{"compound": "Ru(0001) (clean surface)", "system": "C atom (bonded to O and Cr; one of 3 alike) of intact adsorbed Cr(CO)6, θ = 0.99 nm⁻²", "method": "r²SCAN on r²SCAN+rVV10 geometries", "remark": "at best metastable, as a reacted form is lower", "Bader charge of C (ground state) [e]": 0.98, "Bader charge of C (with the core hole, counting its charge) [e]": 0.35, "adsorbate's gain of Bader electrons with the core hole (which overstates the charge transfer)": 0.92}
{"compound": "α-cristobalite SiO2(101) with 2.4 OSiMe3 and 2.4 OH per nm²", "system": "C atom (in CH2O; bonded to 2 H and O, and to C of the surface) of reacted HCHO (turned into C2H5O (with CH3 from the slab, on Si)), coverage 0.61 per nm²", "method": "r²SCAN on r²SCAN+rVV10 geometries", "remark": "one of several forms of this termination; other products may be lower", "Bader charge of C (ground state) [e]": 0.48, "Bader charge of C (with the core hole, counting its charge) [e]": -0.55, "adsorbate's gain of Bader electrons with the core hole (which overstates the charge transfer)": 0.68}
{"compound": "Co(0001) (clean surface)", "system": "C atom (bonded to 2 H and 2 C; one of 2 alike) of intact adsorbed (benzene)(1,3-cyclohexadiene)ruthenium, θ = 1.19 nm⁻²", "method": "r²SCAN on r²SCAN+rVV10 geometries", "remark": "partly dissociated, with a bond stretched by over 18%; the hole is probably overscreened in this small cell; a charge-transfer final state, so the main line may lie higher", "Bader charge of C (with the core hole, counting its charge) [e]": -1.03, "adsorbate's gain of Bader electrons with the core hole (which overstates the charge transfer)": 0.78}
{"compound": "hydroxylated α-Al2O3(0001) (15.3 bridging OH/nm²)", "system": "C atom (in a molecule with no bond to the surface; bonded to O and Ru; one of 3 alike) of intact adsorbed tricarbonyl(1,3-cyclohexadiene)ruthenium, θ = 0.73 nm⁻²", "method": "r²SCAN on r²SCAN+rVV10 geometries", "remark": "less sure, as electrons probably drifted into a level that the hole pulls down", "Bader charge of C (with the core hole, counting its charge) [e]": 0.41, "adsorbate's gain of Bader electrons with the core hole (which overstates the charge transfer)": 0.07}
{"compound": "AlN(0001) with a 3:4 ratio of adsorbed F to top-layer Al", "system": "C atom (bonded to H and 2 C; C-C 1.39 Å) of intact adsorbed aniline, θ = 1.00 nm⁻²", "method": "r²SCAN on r²SCAN+rVV10 geometries", "remark": "the slab has an unscreened polarization field; a bond of the surface opens", "Bader charge of C (ground state) [e]": 0.15, "Bader charge of C (with the core hole, counting its charge) [e]": -1.20, "adsorbate's gain of Bader electrons with the core hole (which overstates the charge transfer)": 0.17}
{"compound": "amorphous HfO2 surface at a coverage of 6.7 OH per nm²", "system": "C atom (in a molecule with no bond to the surface; bonded to H, C and S; one of 2 alike) of intact adsorbed thiophene, θ = 0.84 nm⁻²", "method": "r²SCAN on r²SCAN+rVV10 geometries", "remark": "one small patch, and a learned potential made the glass", "Bader charge of C (ground state) [e]": -0.35, "Bader charge of C (with the core hole, counting its charge) [e]": -1.28, "adsorbate's gain of Bader electrons with the core hole (which overstates the charge transfer)": 0.11, "range of the initial-state C 1s shifts over the like atoms (highest less lowest) [eV]": 0.11}
{"compound": "fluorine-terminated anatase TiO2(101) (5.2 terminal F/nm², 5.2 bridging F/nm²)", "system": "C atom (bonded to H, O and 2 C) of intact adsorbed iPrOH, θ = 0.86 nm⁻²", "method": "r²SCAN on r²SCAN+rVV10 geometries", "Bader charge of C (ground state) [e]": 0.39, "Bader charge of C (with the core hole, counting its charge) [e]": -0.60, "adsorbate's gain of Bader electrons with the core hole (which overstates the charge transfer)": 0.14}
{"compound": "(111) surface of iridium with 25% of its fcc hollows occupied by oxygen in a 2×2 superstructure", "system": "C atom (in C2H7NSi; bonded to 3 H and N; one of 2 alike) of reacted SiH3(NMe2) (split into C2H7NSi (on Ir and O), H (on Ir) and OH (with O from the slab, with no bond to the surface)), θ = 0.98 nm⁻²", "method": "r²SCAN on r²SCAN+rVV10 geometries", "remark": "other products may be lower", "Bader charge of C (ground state) [e]": 0.24, "Bader charge of C (with the core hole, counting its charge) [e]": -0.81, "adsorbate's gain of Bader electrons with the core hole (which overstates the charge transfer)": 0.46}
{"compound": "TiN", "space_group": "Fm-3m", "system": "interstitial C, most stable site, C takes a site of N and pushes that atom out, C next to 1 N, host N displaced off the lattice sites", "method": "DFT (r2SCAN)", "Bader charge of C [e]": -0.81, "Bader volume of C [Å³]": 9.6}
{"compound": "bare NiSi (010) substrate (Pnma axes, b < a, c)", "system": "C atom (bonded to 2 H, N and C; one of 4 alike) of intact adsorbed Zr(NEtMe)4, θ = 0.44 nm⁻²", "method": "r²SCAN on r²SCAN+rVV10 geometries", "remark": "the thin slab distorts; the surface is metastable, as it has a lower form; partly dissociated, with a bond stretched by over 18%", "Bader charge of C (ground state) [e]": 0.35, "range of the initial-state C 1s shifts over the like atoms (highest less lowest) [eV]": 0.55}
{"compound": "4H-SiC", "space_group": "P63mc", "system": "B on C's site next to B on C's site, 4H polytype, charge 0, on the C site with 4 Si at 1.89 Å", "method": "DFT (r2SCAN)", "Bader charge of C (one atom 4.0 Å from the defect's centre) [e]": -2.72, "Bader charge of C (mean over 2 atoms 4.1 Å from the defect's centre) [e]": -2.73, "Bader charge of C (mean over 2 atoms 4.6 Å from the defect's centre) [e]": -2.67}
{"compound": "hydroxylated h-La2O3(0001) with 10.0 OH nm⁻²", "system": "C atom (bonded to 3 F and C; one of 2 alike) of intact adsorbed hexafluoroacetylacetone (enol), θ = 0.83 nm⁻²", "method": "r²SCAN on r²SCAN+rVV10 geometries", "remark": "one of several forms of this termination; the surface is metastable, as it has a lower form; a bond of the surface opens; a little less sure, as it converged slowly", "Bader charge of C (with the core hole, counting its charge) [e]": 0.90, "adsorbate's gain of Bader electrons with the core hole (which overstates the charge transfer)": 0.18}
{"compound": "clean (10-10) surface of β-Si3N4", "system": "C atom (bonded to 2 H, C and O) of intact adsorbed EtOH, θ = 0.76 nm⁻²", "method": "r²SCAN on r²SCAN+rVV10 geometries", "remark": "a bond of the surface opens", "Bader charge of C (ground state) [e]": 0.36}
{"compound": "bare In0.5Ga0.5As(110) surface", "system": "C atom (bonded to H, N and C; one of 2 alike) of intact adsorbed pyridine, θ = 0.69 nm⁻²", "method": "r²SCAN on r²SCAN+rVV10 geometries", "remark": "the alloy is an ordered stand-in; less sure, as electrons probably drifted into a level that the hole pulls down", "Bader charge of C (with the core hole, counting its charge) [e]": -0.74, "adsorbate's gain of Bader electrons with the core hole (which overstates the charge transfer)": 0.41}
{"compound": "(0001) face of GaN with three quarters of its outermost gallium atoms bound to NH2 and the remainder to NH3", "system": "C atom (in C5HF6O2, which has no bond to the surface; bonded to H and 2 C) of reacted hexafluoroacetylacetone (enol) (split into C5HF6O2 (with no bond to the surface) and H (on N)), θ = 0.95 nm⁻²", "method": "r²SCAN on r²SCAN+rVV10 geometries", "remark": "the slab has an unscreened polarization field; other products may be lower", "Bader charge of C (ground state) [e]": 0.06, "Bader charge of C (with the core hole, counting its charge) [e]": -1.22, "adsorbate's gain of Bader electrons with the core hole (which overstates the charge transfer)": 0.09}
{"compound": "Si(100)-(2×1), with one Cl on each dimer atom", "system": "C atom (bonded to 2 H, and to Cl and Si of the surface) of intact adsorbed CH2, coverage 0.85 per nm²", "method": "r²SCAN on r²SCAN+rVV10 geometries", "remark": "at best metastable, as a reacted form is lower", "Bader charge of C (ground state) [e]": -0.53}
{"compound": "Si0.5Ge0.5(100)-2×1 with 1 ML of H (one on every dimer atom)", "system": "C atom (in C4H10AlO; bonded to H, O and 2 C) of the adsorbed product of the step Si-H* + AlMe2(OiPr) → Si-AlMe(OiPr)* + CH4, θ = 0.82 nm⁻²", "method": "r²SCAN on r²SCAN+rVV10 geometries", "remark": "one random arrangement of the alloy; the product may have lower forms", "Bader charge of C (ground state) [e]": 0.58, "Bader charge of C (with the core hole, counting its charge) [e]": -0.54, "adsorbate's gain of Bader electrons with the core hole (which overstates the charge transfer)": 0.14}
{"compound": "clean c-TaN(100) with a distorted structure", "system": "C atom (bonded to 2 H, C and Al) of intact adsorbed AlEt3, θ = 0.65 nm⁻²", "method": "r²SCAN on r²SCAN+rVV10 geometries", "remark": "the thin slab distorts; the surface is metastable, as it has a lower form", "Bader charge of C (ground state) [e]": -0.61}
{"compound": "Pt(111) (clean surface)", "system": "C atom (in C2H5Zn; bonded to 3 H and C) of the adsorbed product of the step ZnEt2 → ZnEt* + Et*, θ = 0.94 nm⁻²", "method": "r²SCAN on r²SCAN+rVV10 geometries", "remark": "the program warned about the relaxation's electronic state; the product may have lower forms", "Bader charge of C (ground state) [e]": 0.00, "Bader charge of C (with the core hole, counting its charge) [e]": -1.08, "adsorbate's gain of Bader electrons with the core hole (which overstates the charge transfer)": 0.48}
{"compound": "bare, unpassivated (-111) surface of the monoclinic polymorph of ZrO2", "system": "C atom (in C4H9O; bonded to O and 3 C) of reacted tBuOH (split into C4H9O (on Zr) and H (on O)), θ = 0.75 nm⁻²", "method": "r²SCAN on r²SCAN+rVV10 geometries", "remark": "other products may be lower", "Bader charge of C (ground state) [e]": 0.55, "Bader charge of C (with the core hole, counting its charge) [e]": -0.53, "adsorbate's gain of Bader electrons with the core hole (which overstates the charge transfer)": 0.16}
{"compound": "amorphous InGaZnO4 surface at a coverage of 6.9 OH per nm²", "system": "C atom (bonded to 3 H and In; C-In 2.20 Å) of intact adsorbed (3-dimethylaminopropyl)dimethylindium, θ = 0.86 nm⁻²", "method": "r²SCAN on r²SCAN+rVV10 geometries", "remark": "one small patch, and a learned potential made the glass; the surface is metastable, as it has a lower form; partly dissociated, with a bond stretched by over 18%; a bond of the surface opens", "Bader charge of C (ground state) [e]": -0.35, "Bader charge of C (with the core hole, counting its charge) [e]": -1.20, "adsorbate's gain of Bader electrons with the core hole (which overstates the charge transfer)": 0.11}
{"compound": "Cu(100) (clean surface)", "system": "C atom (bonded to 3 H and C) of intact adsorbed EtSH, θ = 0.99 nm⁻²", "method": "r²SCAN on r²SCAN+rVV10 geometries", "remark": "the hole is probably overscreened in this small cell", "Bader charge of C (with the core hole, counting its charge) [e]": -1.09, "adsorbate's gain of Bader electrons with the core hole (which overstates the charge transfer)": 0.47}
{"compound": "clean diamond C(100)(2×1), symmetric-dimer reconstruction", "system": "surface C atom (bonded to 3 C, and to Cl of the adsorbate; 0.1 Å above the adsorbate-free surface's top heavy atom) beside intact adsorbed MoO2Cl2, θ = 0.99 nm⁻²", "method": "r²SCAN on r²SCAN+rVV10 geometries", "remark": "partly dissociated, with a bond stretched by over 18%", "Bader charge of C (ground state) [e]": 0.04, "Bader charge of C (with the core hole, counting its charge) [e]": -0.78}
{"compound": "bixbyite Y2O3(111) fluorinated to 3.1 bridge-bonded F atoms nm⁻²", "system": "C atom (in C3H9Si; bonded to 3 H and Si; C-Si 1.85 Å) of reacted SiMe3Cl (split into C3H9Si (on O) and Cl (on Y)), θ = 0.52 nm⁻²", "method": "r²SCAN on r²SCAN+rVV10 geometries", "remark": "other products may be lower", "Bader charge of C (ground state) [e]": -0.78, "Bader charge of C (with the core hole, counting its charge) [e]": -1.44, "adsorbate's gain of Bader electrons with the core hole (which overstates the charge transfer)": 0.12}